Relaxed structures from a DFT study of Cu on Al's site at the Al core of the 90° Shockley partial in AlAs (F-43m)

They can include metastable forms and reference structures, such as a clean host or a free molecule. Learned potentials proposed many of the starting structures, and made any amorphous part.

The defect in the dipole's cell (Al287As288Cu), relaxed in r2SCAN:
576
Lattice="19.6482 -19.728 0.0167 22.0094 19.728 -0.0284 0 0 16.0645" pbc="T T T"
As 20.456 -16.853 0.016
Al 22.758 -16.023 0.024
As 15.685 -13.564 0.014
As 22.641 -13.561 0.012
Al 18.012 -12.738 0.014
As 10.99 -10.273 0.026
As 17.98 -10.274 0.009
Al 20.304 -9.453 0.006
As 20.341 -6.989 0.002
As 27.228 -6.989 0
Al 22.659 -6.16 0
Al 29.539 -6.21 0.02
Al 8.659 -6.08 0.021
As 36.287 -3.796 -0.006
As 29.606 -3.741 0.016
As 8.618 -3.599 0.023
Al 3.85 -2.857 0.021
Al 1.144 0.42 0.022
As 35.479 2.829 0.012
As 7.67 2.915 -0.002
As 21.163 2.872 -0.011
Al 16.557 3.675 -0.009
Al 23.498 3.716 -0.01
Al 37.808 3.703 -0.01
As 16.695 6.136 0
As 30.647 6.115 0.04
As 23.624 6.176 -0.003
Al 19.001 6.966 -0.004
Al 25.957 6.998 0.005
Al 32.987 6.968 0.007
As 12.159 9.438 -0.011
As 19.051 9.427 0.005
As 26.008 9.466 0.002
Al 14.461 10.223 0.027
Al 21.355 10.271 -0.004
Al 28.339 10.302 0.015
As 21.331 12.736 -0.006
As 28.338 12.778 -0.001
Al 16.727 13.484 -0.002
Al 23.642 13.569 -0.008
As 23.541 16.031 -0.018
Al 18.896 16.829 -0.02
As 3.493 -0.41 0.089
Al 8.27 0.506 0.112
Al 13.629 0.525 0.058
Al 30.628 3.634 0.1
As 14.436 12.67 0.073
Al 31.924 -3.018 0.231
As 32.481 -0.609 0.746
Cu 11.223 0.653 1.7
As 34.784 -0.617 1.752
As 12.256 -3.623 1.9
As 28.844 -0.47 1.939
As 14.98 -0.384 1.947
Al 24.344 0.431 1.928
As 16.99 -16.847 2.016
Al 19.306 -16.017 2.022
As 19.181 -13.561 2.019
As 26.073 -13.514 1.998
Al 14.482 -12.77 2.023
Al 21.493 -12.738 2.018
As 14.478 -10.29 2.017
As 21.455 -10.278 2.012
As 28.335 -10.255 2
Al 16.814 -9.453 2.018
Al 30.653 -9.515 2.009
Al 9.827 -9.405 2.037
Al 23.76 -9.447 2.012
As 30.645 -7.08 2.014
As 16.856 -6.983 2.017
As 23.789 -6.988 2.006
As 9.844 -6.915 2.03
Al 19.193 -6.164 2.01
Al 26.097 -6.178 2.004
Al 12.197 -6.091 1.967
As 19.322 -3.701 2.01
As 26.194 -3.715 1.997
As 5.081 -3.65 2.032
Al 35.156 -3.049 2.019
Al 21.659 -2.864 1.996
Al 28.501 -2.93 2.014
Al 14.649 -2.831 1.975
As 21.988 -0.411 1.975
Al 4.742 0.437 2.047
Al 17.346 0.41 1.963
Al 39.342 0.43 1.972
As 4.255 2.873 2.008
As 17.695 2.856 1.99
As 24.672 2.879 1.986
As 10.906 2.964 1.972
Al 34.199 3.583 2.023
Al 20.014 3.693 1.991
Al 27.043 3.683 1.999
Al 6.515 3.767 1.988
Al 13.152 3.78 2.011
As 34.149 6.078 2.005
As 13.281 6.221 2.005
As 20.151 6.154 2.002
As 27.131 6.152 2.007
Al 8.717 7.034 1.967
Al 15.584 6.978 2.012
Al 22.464 6.997 2.003
As 15.61 9.425 2.029
As 29.512 9.447 2.023
As 22.519 9.461 2.005
Al 17.905 10.248 2.013
Al 24.839 10.296 2.007
As 17.874 12.704 2.015
As 24.828 12.763 2.002
Al 20.165 13.546 2.002
Al 27.155 13.61 2.008
As 20.054 16.007 1.988
Al 22.345 16.85 1.986
As 22.016 19.305 1.987
Al 32.937 -6.306 2.123
Al 7.42 -2.77 2.066
Al 29.478 6.962 2.05
As 7.17 -0.308 2.167
As 31.761 2.783 2.155
As 32.895 -3.868 2.267
Al 31.076 0.413 2.476
As 11.722 -0.42 3.746
As 38.132 -0.425 3.922
Al 27.689 0.419 3.893
Al 35.75 0.415 3.889
As 20.458 -16.855 4.027
Al 22.762 -16.027 4.034
As 15.683 -13.574 4.025
As 22.637 -13.569 4.026
Al 18.011 -12.745 4.025
Al 24.933 -12.738 4.022
As 10.991 -10.283 4.037
As 17.983 -10.282 4.02
As 24.886 -10.285 4.018
Al 20.305 -9.458 4.019
Al 27.186 -9.483 4.012
Al 13.321 -9.417 4.02
As 20.344 -6.996 4.013
As 27.184 -7.043 4.014
As 13.343 -6.932 4.004
Al 29.501 -6.335 4.022
Al 22.658 -6.161 4.011
Al 15.694 -6.121 4.017
Al 8.687 -6.019 4.045
As 29.492 -3.914 4.006
As 36.293 -3.772 4.048
As 22.782 -3.701 4.002
As 15.786 -3.649 4.017
Al 3.823 -2.866 4.026
Al 18.162 -2.857 4.008
Al 25.098 -2.874 4
Al 11.198 -2.772 3.967
As 3.502 -0.411 4.003
As 18.458 -0.405 4.004
As 25.384 -0.417 3.967
Al 1.167 0.422 3.994
Al 13.973 0.394 4.044
Al 20.833 0.42 3.987
As 28.201 2.842 4.029
As 14.292 2.86 3.977
As 21.166 2.87 3.992
As 35.457 2.856 4.01
As 7.562 3.028 4.03
Al 16.583 3.683 4.008
Al 23.503 3.707 3.992
Al 37.804 3.694 3.99
Al 9.855 3.833 3.973
As 16.707 6.143 4.017
As 23.63 6.171 4.004
As 9.841 6.273 3.985
Al 12.146 7.023 4.007
Al 19.009 6.969 4.013
Al 25.962 6.999 4.011
Al 32.989 6.956 4.021
As 19.052 9.428 4.016
As 12.15 9.461 4.016
As 26.017 9.471 4.012
Al 14.465 10.208 4.044
Al 21.354 10.27 4.014
Al 28.35 10.316 4.024
As 21.325 12.731 4.009
As 28.363 12.801 4.013
Al 16.728 13.497 4.031
Al 23.634 13.563 4.006
As 23.522 16.022 3.995
Al 18.893 16.849 3.986
As 8.721 -3.511 4.059
As 30.642 6.108 4.082
As 14.453 12.645 4.089
Al 30.615 3.627 4.15
Al 31.703 -3.042 4.269
Al 8.077 0.636 4.321
As 31.184 -0.622 4.804
Al 10.375 0.603 5.455
As 28.867 -0.614 5.776
As 34.816 -0.481 5.93
Al 39.326 0.417 5.939
As 16.968 -16.859 6.027
Al 19.291 -16.03 6.034
As 19.171 -13.571 6.035
Al 14.518 -12.733 6.035
Al 21.485 -12.747 6.034
As 14.497 -10.266 6.023
As 21.446 -10.286 6.029
As 28.332 -10.252 6.026
Al 23.751 -9.456 6.024
Al 30.646 -9.497 6.043
Al 9.828 -9.414 6.046
Al 16.829 -9.443 6.024
As 16.868 -6.979 6.011
As 23.773 -7 6.022
As 9.843 -6.926 6.045
Al 19.201 -6.159 6.016
Al 26.081 -6.205 6.023
Al 12.194 -6.085 6.035
As 26.154 -3.753 6.018
As 5.015 -3.706 6.032
As 19.33 -3.699 6.003
As 12.251 -3.608 6.042
Al 28.464 -3.035 6.003
Al 21.665 -2.862 6.008
Al 35.134 -2.946 6.038
Al 7.328 -2.817 6.04
As 21.986 -0.41 5.989
Al 24.315 0.443 5.984
As 4.215 2.872 6.041
As 17.726 2.86 6.009
As 24.654 2.89 6.008
As 10.967 2.954 5.954
Al 13.248 3.74 5.99
Al 20.038 3.692 6.007
Al 27.012 3.704 6.013
As 13.283 6.191 6.001
As 20.161 6.155 6.017
As 27.12 6.166 6.025
As 34.197 6.156 6.028
Al 8.704 7.033 5.998
Al 15.585 6.975 6.028
Al 22.473 6.989 6.015
As 22.515 9.451 6.02
As 29.507 9.457 6.038
Al 17.908 10.239 6.026
Al 24.833 10.276 6.02
As 17.884 12.691 6.027
As 24.804 12.737 6.015
Al 20.167 13.554 6.015
Al 27.125 13.568 6.015
As 20.053 16.018 5.998
Al 22.346 16.857 6.001
As 22.036 19.317 5.974
As 26.058 -13.516 6.051
As 30.643 -7.057 6.052
Al 32.946 -6.298 6.109
Al 14.649 -2.8 6.054
As 6.756 -0.419 6.123
Al 4.49 0.41 6.079
Al 17.343 0.413 6.052
Al 34.278 3.693 6.054
Al 6.483 3.761 6.051
Al 29.466 6.98 6.065
As 15.609 9.423 6.051
As 32.914 -3.856 6.196
As 14.97 -0.352 6.154
As 31.941 2.833 6.175
Al 32.598 0.455 6.489
As 10.205 -0.424 7.722
Al 10.844 -2.8 7.946
As 25.529 -0.407 7.94
Al 27.919 0.425 7.909
Al 35.978 0.395 7.891
As 15.686 -13.569 8.045
As 22.631 -13.562 8.047
Al 18.014 -12.74 8.045
Al 24.918 -12.696 8.042
As 17.982 -10.276 8.037
As 24.895 -10.244 8.037
Al 20.304 -9.451 8.037
Al 13.329 -9.445 8.036
Al 27.202 -9.438 8.03
As 13.376 -6.977 8.014
As 20.34 -6.987 8.03
As 27.226 -6.984 8.034
Al 15.72 -6.156 8.025
Al 22.657 -6.155 8.029
As 36.289 -3.795 8.026
As 15.851 -3.699 8.011
As 22.785 -3.689 8.021
As 29.606 -3.74 8.048
Al 18.206 -2.872 8.02
Al 25.106 -2.856 8.017
As 18.569 -0.429 7.999
As 38.289 -0.433 7.983
Al 20.882 0.424 7.999
As 35.48 2.828 8.045
As 7.626 2.875 8.025
As 21.18 2.876 8.019
As 28.227 2.863 8.001
As 14.399 3.021 8.013
Al 23.508 3.716 8.02
Al 37.811 3.699 8.023
Al 9.876 3.778 7.962
Al 16.68 3.76 8.023
As 9.846 6.223 7.99
As 16.749 6.202 8.034
As 23.626 6.173 8.028
Al 12.152 6.99 8.01
Al 19.044 7.004 8.029
Al 25.956 6.989 8.036
Al 32.987 6.964 8.039
As 12.153 9.43 8.021
As 19.067 9.456 8.037
As 25.997 9.451 8.034
Al 21.367 10.284 8.029
Al 28.325 10.276 8.047
As 21.329 12.744 8.026
As 28.302 12.739 8.031
Al 16.727 13.484 8.03
Al 23.638 13.568 8.024
As 23.523 16.026 8.015
Al 18.899 16.829 8.013
As 20.435 -16.859 8.05
Al 22.733 -16.025 8.056
As 10.99 -10.277 8.058
Al 29.539 -6.209 8.053
Al 8.615 -6.134 8.054
As 8.524 -3.68 8.058
Al 3.826 -2.866 8.05
As 3.453 -0.419 8.124
Al 1.118 0.414 8.059
Al 7.926 0.398 8.097
Al 30.626 3.633 8.131
As 30.645 6.113 8.072
Al 14.456 10.22 8.059
As 14.434 12.668 8.106
Al 13.966 0.621 8.247
Al 31.926 -3.018 8.263
As 32.483 -0.609 8.779
Al 11.651 0.618 9.372
As 34.787 -0.617 9.785
As 12.269 -3.596 9.89
As 26.063 -13.525 10.03
As 14.483 -10.298 10.046
As 21.452 -10.277 10.045
As 28.331 -10.261 10.029
Al 16.818 -9.458 10.047
Al 30.649 -9.517 10.04
Al 23.756 -9.443 10.045
As 30.644 -7.082 10.046
As 16.863 -6.989 10.043
As 23.786 -6.984 10.038
Al 19.196 -6.163 10.041
Al 26.093 -6.171 10.037
Al 12.2 -6.078 9.985
As 19.331 -3.699 10.038
As 26.19 -3.709 10.028
Al 21.666 -2.858 10.028
Al 28.498 -2.927 10.045
Al 14.705 -2.827 10.001
As 28.838 -0.467 9.97
As 15.27 -0.429 10.049
As 22.001 -0.405 10.011
Al 17.537 0.407 10.039
Al 24.352 0.433 9.963
Al 39.349 0.428 10.016
As 4.228 2.865 10.041
As 10.963 2.939 9.959
As 17.756 2.868 10.031
As 24.675 2.882 10.023
Al 20.056 3.705 10.034
Al 27.045 3.684 10.034
Al 6.489 3.752 10.004
Al 13.227 3.799 9.996
As 34.148 6.076 10.038
As 13.29 6.236 10.033
As 20.171 6.164 10.037
As 27.132 6.152 10.042
Al 8.705 7.027 9.989
Al 15.598 6.99 10.041
Al 22.479 7.001 10.039
As 22.521 9.463 10.039
Al 17.909 10.254 10.046
Al 24.839 10.291 10.041
As 17.875 12.709 10.049
As 24.817 12.755 10.036
Al 20.166 13.55 10.037
Al 27.139 13.592 10.041
As 20.054 16.009 10.025
Al 22.345 16.851 10.026
As 22.028 19.307 10.047
As 16.988 -16.849 10.054
Al 19.304 -16.019 10.063
As 19.178 -13.562 10.054
Al 14.483 -12.776 10.055
Al 21.49 -12.738 10.055
Al 9.83 -9.408 10.07
As 9.848 -6.917 10.057
As 5.043 -3.673 10.066
Al 35.157 -3.05 10.052
Al 7.37 -2.798 10.098
Al 4.663 0.421 10.11
Al 34.199 3.581 10.055
Al 29.48 6.961 10.084
As 15.613 9.435 10.062
As 29.514 9.445 10.056
Al 32.937 -6.307 10.156
As 7.037 -0.351 10.245
As 31.759 2.783 10.187
As 32.896 -3.869 10.3
Al 31.073 0.414 10.506
As 11.81 -0.407 11.651
Al 27.689 0.42 11.929
Al 35.75 0.415 11.923
As 24.884 -10.286 12.049
Al 27.184 -9.48 12.039
Al 13.323 -9.422 12.044
As 20.343 -6.994 12.046
As 27.182 -7.04 12.043
As 13.352 -6.939 12.015
Al 22.657 -6.158 12.045
Al 15.706 -6.138 12.048
As 29.49 -3.913 12.037
As 15.815 -3.672 12.044
As 22.781 -3.697 12.038
Al 18.187 -2.86 12.042
Al 25.097 -2.871 12.035
Al 11.215 -2.776 11.954
As 25.384 -0.414 12.007
As 38.131 -0.425 11.96
Al 14.087 0.384 12.011
As 14.306 2.861 11.99
As 21.181 2.875 12.046
As 35.456 2.856 12.044
As 7.564 3.001 12.035
Al 16.6 3.685 12.025
Al 23.514 3.712 12.037
Al 37.804 3.694 12.026
Al 9.847 3.81 11.97
As 16.713 6.146 12.046
As 23.636 6.176 12.044
As 9.848 6.253 11.988
Al 12.148 7.025 12.032
Al 19.015 6.972 12.042
Al 25.967 7.003 12.048
As 19.055 9.43 12.049
As 12.147 9.462 12.046
As 26.021 9.476 12.047
Al 21.356 10.272 12.047
As 21.328 12.733 12.044
As 28.37 12.808 12.043
Al 23.636 13.564 12.043
As 23.526 16.024 12.034
Al 18.893 16.849 12.023
As 20.463 -16.855 12.07
Al 22.766 -16.029 12.077
As 15.682 -13.574 12.06
As 22.636 -13.571 12.062
Al 18.01 -12.745 12.06
Al 24.932 -12.739 12.054
As 10.992 -10.283 12.071
As 17.982 -10.282 12.054
Al 20.304 -9.457 12.052
Al 29.499 -6.334 12.053
Al 8.697 -6.014 12.068
As 36.293 -3.773 12.083
As 8.733 -3.499 12.072
Al 3.828 -2.865 12.072
As 3.525 -0.409 12.115
As 18.547 -0.413 12.101
Al 1.181 0.423 12.065
Al 20.891 0.421 12.055
As 28.201 2.843 12.065
As 30.642 6.109 12.117
Al 32.989 6.956 12.054
Al 14.464 10.208 12.078
Al 28.354 10.321 12.056
As 14.452 12.645 12.123
Al 16.727 13.497 12.066
Al 30.614 3.627 12.184
Al 31.702 -3.042 12.301
Al 8.095 0.61 12.319
As 31.183 -0.622 12.834
Al 10.45 0.642 13.358
As 28.868 -0.615 13.809
As 28.335 -10.253 14.047
Al 12.207 -6.101 14.042
As 19.333 -3.704 14.047
As 12.28 -3.628 14.023
Al 28.464 -3.036 14.035
Al 21.668 -2.865 14.049
As 34.811 -0.482 13.961
Al 24.329 0.443 14.036
Al 39.323 0.419 13.977
As 10.938 2.988 13.966
Al 13.219 3.747 13.984
Al 20.017 3.69 14.049
As 13.28 6.194 14.027
Al 8.715 7.033 14.01
As 24.821 12.75 14.049
Al 20.168 13.552 14.05
Al 27.146 13.59 14.049
As 20.056 16.017 14.034
Al 22.349 16.857 14.039
As 22.032 19.316 14.022
As 16.971 -16.856 14.063
Al 19.295 -16.028 14.072
As 19.172 -13.569 14.07
As 26.071 -13.517 14.076
Al 14.517 -12.731 14.067
Al 21.486 -12.746 14.069
As 14.495 -10.264 14.054
As 21.446 -10.285 14.063
Al 23.751 -9.456 14.055
Al 30.648 -9.495 14.075
Al 9.83 -9.408 14.079
Al 16.828 -9.445 14.06
As 30.643 -7.056 14.083
As 16.869 -6.983 14.051
As 23.773 -7 14.054
As 9.851 -6.916 14.072
Al 32.946 -6.297 14.142
Al 19.202 -6.163 14.054
Al 26.081 -6.207 14.055
As 26.154 -3.754 14.051
As 5.057 -3.678 14.068
Al 35.132 -2.946 14.071
Al 7.384 -2.795 14.08
Al 14.666 -2.835 14.064
As 22.006 -0.415 14.06
Al 17.33 0.411 14.092
As 4.253 2.874 14.076
As 17.691 2.856 14.052
As 24.659 2.891 14.051
Al 27.016 3.708 14.051
Al 34.276 3.694 14.087
Al 6.519 3.762 14.073
As 20.152 6.152 14.053
As 27.123 6.171 14.062
As 34.197 6.156 14.061
Al 15.582 6.97 14.054
Al 22.468 6.99 14.051
Al 29.468 6.986 14.1
As 15.609 9.418 14.083
As 22.518 9.454 14.054
As 29.51 9.465 14.071
Al 17.907 10.235 14.059
Al 24.838 10.285 14.054
As 17.884 12.687 14.061
As 32.912 -3.856 14.228
As 14.929 -0.379 14.169
Al 4.614 0.422 14.159
As 31.941 2.834 14.207
As 6.945 -0.377 14.266
Al 32.595 0.455 14.52
As 10.857 -0.319 15.677
Al 27.927 0.423 15.945
Al 35.971 0.396 15.921
As 13.37 -6.971 16.045
Al 10.985 -2.776 15.973
As 25.541 -0.413 15.982
As 38.277 -0.435 16.012
Al 20.847 0.421 16.045
As 14.22 2.921 16.048
As 28.232 2.863 16.036
Al 9.909 3.831 16.029
As 9.853 6.265 16.013
Al 12.162 6.999 16.045
Al 24.93 -12.696 16.07
As 24.899 -10.245 16.065
Al 13.328 -9.441 16.067
Al 27.208 -9.444 16.058
Al 15.716 -6.154 16.062
As 15.835 -3.696 16.057
As 22.788 -3.695 16.059
Al 18.192 -2.88 16.057
Al 25.109 -2.86 16.053
As 18.514 -0.431 16.056
